First-principles data

InGaAl2N3P (Cm) was studied in DFT-PBEsol, where its volume equals 13.9 A^3/atom.

Within r2SCAN+SOC, Pt2Mg3 (P-3m1) is found to have a volume of 18.3 A^3/atom.

GaSF (Amm2) was studied in SevenNet-0+D3(BJ) (machine-learned potential), where its volume equals 21.1 A^3/atom.

Within mBEEF, Ti4AlGeC2 (P-6m2) is found to have a volume of 13.4 A^3/atom.

Within MACE-MPA-0 (machine-learned potential), PdAuAg2Bi6 (P2) is found to have a volume of 27.1 A^3/atom.

Fr2AsOF5 (I4mm) (at 4.5 GPa) was studied in PET-MAD-S 1.6 (machine-learned potential), where its volume equals 18.4 A^3/atom.

ordered In0.25Ga0.5Al0.25As (I-4) was studied in MACE-MPA-0 (machine-learned potential), where its volume equals 25.1 A^3/atom.

Y2NiZn (P2_1/m) was studied in DFT-r2SCAN, where its volume equals 21.6 A^3/atom.

Within SevenNet-0 (machine-learned potential), Zr2RuSi3 (P63/mmc) is found to have a volume of 15.4 A^3/atom.

ordered In0.25Al0.5Ga0.25P0.75Sb0.25 (Imm2) was studied in PET-OMat-S (machine-learned potential), where its volume equals 24.3 A^3/atom.

Pt5NiZn4 (P4/mmm) was studied in DFT-r2SCAN, where its volume equals 14.0 A^3/atom.

Within SevenNet-l3i5 (machine-learned potential), Ti6IrNi (Pm-3) is found to have a volume of 15.5 A^3/atom.